DFT results

When the point defect S$_\text{O}$ in ZrHfO$_4$ in Cmmm (4j site coordinated to 2 Hf and 1 Zr atoms, average bond length 2.10 Å) is calculated with HSE06 (remark: an unsure finite-size correction; the host's gap may be too narrow), the (4+/6+) defect level above the top of the valence band is 1.87 eV and the (4+/6+) defect level below the bottom of the conduction band is 3.45 eV.

We ran r2SCAN+rVV10 on N-for-S substitution in a suspended 2H Janus WSSe monolayer (remark: such values missed their lab check) and found that its (0/+) defect level above the top of the valence band is -0.10 eV, its (0/+) defect level below the bottom of the conduction band is 1.95 eV, its absolute (+1/0) transition level (vacuum level = 0) is -5.77 eV, its (-/0) defect level above the top of the valence band is 0.88 eV, its (-/0) defect level below the bottom of the conduction band is 0.97 eV and its absolute (0/-1) transition level (vacuum level = 0) is -4.79 eV.

We ran r2SCAN+rVV10 with HSE06 band edges on the point defect H$_\text{Se}$ in alpha-As$_2$Se$_3$ (occupying 4e with 2 As neighbours at an average 2.41 Å) (remark: a charge may not be stable; this method missed its lab check) and found that its (0/+) defect level above the top of the valence band is 0.85 eV, its (0/+) defect level below the bottom of the conduction band is 1.15 eV, its (-/0) defect level above the top of the valence band is 1.06 eV and its (-/0) defect level below the bottom of the conduction band is 0.93 eV.

When the N$_\text{O}$–F$_\text{i}$ pair in quartz (SiO$_2$) in P3$_2$21 (most favourable atomic arrangement for each defect charge) is calculated with HSE06 (remark: not checked against measurements), the (0/+) defect level above the top of the valence band is 1.67 eV, the dε(+1/0)/dP, referenced to the VBM is 21 meV/GPa and the d(E$_C$ − E$_T$)/dp, +1/0 level is 84 meV/GPa.

When the point defect Ru$_\text{i}$ in anatase TiO$_2$ is calculated with DD-RSH-CAM (remark: a lower state may be missing; less sure for a partly filled d or f shell; this method missed its lab check), the (2+/3+) defect level above the top of the valence band is 3.10 eV, the (2+/3+) defect level below the bottom of the conduction band is 1.56 eV, the (0/2+) defect level above the top of the valence band is 4.39 eV and the (0/2+) defect level below the bottom of the conduction band is 0.27 eV.

When the V$_\text{Ga}$–H$_\text{i}$ pair in alpha-GaN (total magnetic moment 1 μB for q = +1 and 2 μB for q = 0) is calculated with HSE06 (remark: the spin is unsure; may be a broken-symmetry spin state), the (0/+) defect level above the top of the valence band is 0.67 eV and the (0/+) defect level below the bottom of the conduction band is 2.54 eV.

When the point defect Hf$_\text{i}$ in monoclinic HfO$_2$ (spin state with total moment 1 μB for defect charge +1 and 0 μB for defect charge 0, metastable form of the defect at charge 0) is calculated with HSE06, the (0/+) defect level above the top of the valence band is 4.87 eV and the (0/+) defect level below the bottom of the conduction band is 0.85 eV.

We ran r2SCAN with HSE06 band edges on interstitial W in Ta3N5 in Cmcm (remark: a lower state may be missing; spin-orbit coupling matters here, and is left out; less sure for a partly filled d or f shell; a charge may not be stable) and found that its (3+/4+) defect level above the top of the valence band is 1.49 eV, its (3+/4+) defect level below the bottom of the conduction band is 0.78 eV, its (2+/3+) defect level above the top of the valence band is 1.49 eV and its (2+/3+) defect level below the bottom of the conduction band is 0.78 eV.

We ran G₀W₀@r2SCAN + r2SCAN relaxation energies on the point defect Ni$_\text{i}$ in A-type La$_2$O$_3$ (remark: a lower state may be missing; less sure for a partly filled d or f shell; r2SCAN misplaces the host's 4f levels; the host's gap may be too narrow; not converged with the cell's size; not checked against measurements) and found that its (0/+) defect level above the top of the valence band is 3.09 eV and its (2-/0) defect level above the top of the valence band is 4.98 eV.

When the point defect Sn$_\text{Ca}$ in fluorite CaF$_2$ is calculated with r2SCAN with HSE06 band edges (remark: an unsure finite-size correction; the host's gap may be too narrow), the (3-/2-) defect level above the top of the valence band is 8.39 eV, the (3-/2-) defect level below the bottom of the conduction band is 1.06 eV, the (4-/3-) defect level above the top of the valence band is 9.06 eV and the (4-/3-) defect level below the bottom of the conduction band is 0.38 eV.

We ran DD-r2SCAN on the point defect Bi$_\text{Ga}$ in β-Ga$_2$O$_3$ (most favourable atomic arrangement for each defect charge) (remark: not checked against measurements) and found that its (+/2+) defect level above the top of the valence band is 2.81 eV, its dε(+2/+1)/dP, referenced to the VBM is 19 meV/GPa and its d(E$_C$ − E$_T$)/dp, +2/+1 level is 25 meV/GPa.

When sulfur vacancy in free-standing single-layer 2H-MoS$_2$ is calculated with r2SCAN+rVV10 (remark: such values missed their lab check), the (-/0) defect level above the top of the valence band is 1.56 eV, the (-/0) defect level below the bottom of the conduction band is 0.21 eV and the absolute (0/-1) transition level (vacuum level = 0) is -4.60 eV.

When the point defect C$_\text{Zn}$ in ZnTe in F$\bar{4}$3m is calculated with HSE06 (remark: spin-orbit coupling matters here, and is left out), the (3-/2-) defect level above the top of the valence band is 1.75 eV and the (3-/2-) defect level below the bottom of the conduction band is 0.57 eV.

We ran r2SCAN with HSE06 band edges on the point defect As$_\text{O}$ in cubic Sc$_2$O$_3$ (remark: the host's gap may be too narrow; this method missed its lab check) and found that its (+/3+) defect level above the top of the valence band is 2.59 eV, its (+/3+) defect level below the bottom of the conduction band is 3.10 eV, its (-/+) defect level above the top of the valence band is 3.49 eV and its (-/+) defect level below the bottom of the conduction band is 2.20 eV.

We ran r2SCAN+rVV10 on substitutional defect Ge_Se in an unsupported InSe sheet one monolayer thick (remark: such values missed their lab check) and found that its (+/2+) defect level above the top of the valence band is -0.34 eV, its (+/2+) defect level below the bottom of the conduction band is 2.42 eV, its absolute (+2/+1) transition level (vacuum level = 0) is -6.61 eV, its (0/+) defect level above the top of the valence band is 0.19 eV, its (0/+) defect level below the bottom of the conduction band is 1.88 eV and its absolute (+1/0) transition level (vacuum level = 0) is -6.08 eV.

When P on S's site in free-standing monolayer SnS (puckered) is calculated with dielectric-dependent range-separated hybrid r2SCAN (remark: the defect holds the carrier little better than the perfect sheet does; an unsure charge correction; such values missed their lab check), the (+/2+) defect level above the top of the valence band is 0.04 eV, the (+/2+) defect level below the bottom of the conduction band is 3.05 eV and the absolute (+2/+1) transition level (vacuum level = 0) is -5.64 eV.

We ran DD-RSH-CAM on Sn on As's site in zinc-blende InAs in F-43m (remark: spin-orbit coupling matters here, and is left out; this method missed its lab check) and found that its (0/+) defect level above the top of the valence band is 0.15 eV and its (0/+) defect level below the bottom of the conduction band is 0.38 eV.

When P_Se point defect in suspended monolayer 1T-ZrSe$_2$ is calculated with rev-vdW-DF2 (remark: depends on the cell's size; one charge is never the lowest in HSE06 (negative U); such values missed their lab check), the (0/+) defect level above the top of the valence band is -0.46 eV, the (0/+) defect level below the bottom of the conduction band is 0.92 eV and the absolute (+1/0) transition level (vacuum level = 0) is -6.22 eV.

When the point defect Cu$_\text{Zr}$ in monoclinic ZrO$_2$ is calculated with G₀W₀@r2SCAN + r2SCAN relaxation energies (remark: less sure for a partly filled d or f shell; the carriers may be the host's own; a charge may not be stable; the host's gap may be too narrow; not converged with the cell's size; not checked against measurements), the (2+/3+) defect level above the top of the valence band is 0.22 eV.

When the point defect Ni$_\text{i}$ in TiZrPb$_2$O$_6$ in R3m is calculated with r2SCAN with HSE06 band edges (remark: a lower state may be missing; less sure for a partly filled d or f shell; the host's gap is unsure), the (3+/4+) defect level above the top of the valence band is 0.66 eV, the (3+/4+) defect level below the bottom of the conduction band is 3.22 eV, the (2+/3+) defect level above the top of the valence band is 1.13 eV, the (2+/3+) defect level below the bottom of the conduction band is 2.75 eV, the (+/2+) defect level above the top of the valence band is 2.15 eV and the (+/2+) defect level below the bottom of the conduction band is 1.73 eV.

We ran r2SCAN+rVV10 with HSE06 band edges on Ge on S's site in wurtzite CdS in P63mc (remark: an unsure finite-size correction) and found that its (2+/4+) defect level above the top of the valence band is 0.63 eV and its (2+/4+) defect level below the bottom of the conduction band is 1.60 eV.

When the point defect Zn$_\text{Ge}$ in GeSi$_3$ in P$\bar{4}$m2 (ordered alloy) is calculated with HSE06 (remark: may be too deep; this method missed its lab check), the (-/0) defect level above the top of the valence band is 0.25 eV, the (-/0) defect level below the bottom of the conduction band is 0.68 eV, the (2-/-) defect level above the top of the valence band is 0.61 eV and the (2-/-) defect level below the bottom of the conduction band is 0.31 eV.

We ran HSE06 on the point defect V$_\text{P}$ in zinc-blende GaP (most favourable atomic arrangement for each defect charge) (remark: not checked against measurements) and found that its (+/3+) defect level above the top of the valence band is 0.22 eV, its dε(+3/+1)/dP, referenced to the VBM is -88 meV/GPa and its d(E$_C$ − E$_T$)/dp, +3/+1 level is 68 meV/GPa.

When the point defect Os$_\text{Al}$ in w-AlN (most favourable atomic arrangement for each defect charge) is calculated with HSE06 (remark: not checked against measurements), the (-/0) defect level above the top of the valence band is 3.84 eV, the dε(0/-1)/dP, referenced to the VBM is 11 meV/GPa and the d(E$_C$ − E$_T$)/dp, 0/-1 level is 33 meV/GPa.

When the point defect O$_\text{i}$ in Al$_7$ScN$_8$ in Cm (ordered alloy) is calculated with DD-RSH-CAM (remark: a lower state may be missing; the carriers may be the host's own; a charge may not be stable; this method missed its lab check), the (+/2+) defect level above the top of the valence band is 0.57 eV and the (+/2+) defect level below the bottom of the conduction band is 5.44 eV.

When N vacancy filled by CH$_3$ in a freestanding h-BN monolayer is calculated with dielectric-dependent range-separated hybrid r2SCAN (remark: one charge is never the lowest in HSE06 (negative U); such values missed their lab check), the (+/2+) defect level above the top of the valence band is 0.55 eV, the absolute (+2/+1) transition level (vacuum level = 0) is -7.29 eV, the (2-/-) defect level above the top of the valence band is 6.56 eV and the absolute (-1/-2) transition level (vacuum level = 0) is -1.29 eV.

When N on Se's site beside N on Se's site in the same plane in free-standing monolayer 2H-WSe2 is calculated with dielectric-dependent range-separated hybrid r2SCAN (remark: such values missed their lab check), the (-/0) defect level above the top of the valence band is 1.25 eV, the (-/0) defect level below the bottom of the conduction band is 1.33 eV, the absolute (0/-1) transition level (vacuum level = 0) is -4.52 eV, the (2-/-) defect level above the top of the valence band is 2.18 eV, the (2-/-) defect level below the bottom of the conduction band is 0.39 eV and the absolute (-1/-2) transition level (vacuum level = 0) is -3.58 eV.

We ran DD-RSH-CAM + a hydrogenic model with r2SCAN's band mass on the point defect Cu$_\text{i}$ in wurtzite CdSe (remark: a lower state may be missing; spin-orbit coupling matters here, and is left out; less sure for a partly filled d or f shell; this method missed its lab check) and found that its (0/+) defect level above the top of the valence band is 2.09 eV and its (0/+) defect level below the bottom of the conduction band is 0.02 eV.

We ran HSE06 on GaTe (monolayer, free-standing), defect: V_Ga (remark: such values missed their lab check) and found that its (2-/-) defect level above the top of the valence band is 2.63 eV, its (2-/-) defect level below the bottom of the conduction band is -0.46 eV and its absolute (-1/-2) transition level (vacuum level = 0) is -3.09 eV.

When Ga_Te in free-standing monolayer 2H-MoTe$_2$ is calculated with HSE06 (remark: such values missed their lab check), the (0/+) defect level above the top of the valence band is -0.05 eV, the (0/+) defect level below the bottom of the conduction band is 1.62 eV, the absolute (+1/0) transition level (vacuum level = 0) is -5.26 eV, the (-/0) defect level above the top of the valence band is 0.71 eV, the (-/0) defect level below the bottom of the conduction band is 0.86 eV and the absolute (0/-1) transition level (vacuum level = 0) is -4.51 eV.

When the N$_\text{C}$–C$_\text{i}$ pair in diamond (C) (most favourable atomic arrangement for each defect charge) is calculated with DD-r2SCAN, the (-/0) defect level above the top of the valence band is 4.27 eV, the dε(0/-1)/dP, referenced to the VBM is 1 meV/GPa and the d(E$_C$ − E$_T$)/dp, 0/-1 level is 4 meV/GPa.

We ran DD-RSH-CAM + a hydrogenic model with r2SCAN's band mass on the point defect Pb$_\text{In}$ in bixbyite In$_2$O$_3$ in Ia$\bar{3}$ (Wyckoff position 24d, coordinated by 6 O at an average distance of 2.19 Å) (remark: spin-orbit coupling matters here, and is left out; the host's gap may be too wide; this method missed its lab check) and found that its (0/+) defect level above the top of the valence band is 3.65 eV and its (0/+) defect level below the bottom of the conduction band is 0.03 eV.